Ni<sub>7</sub>Fe<sub>2</sub> (P-31m), (0001) surface, film thickness 12.0 Å
functional: optB88-vdW
net magnetization: 1.1 μ_B/atom

FeTlBr<sub>3</sub> (Pnma), (0 0 1) surface, film thickness 15.1 Å
functional: r2SCAN+rVV10
net magnetization: 0.8 μ_B/atom

Cu<sub>3</sub>NiCo (I4mm), (1 1 0) surface, film thickness 5.3 Å
functional: DFT (r2SCAN)
net magnetization: 0.5 μ_B/atom

Ta2VMn3 (P63/mmc)
functional: DFT (PBEsol)
net magnetization: 0.3 μ_B/atom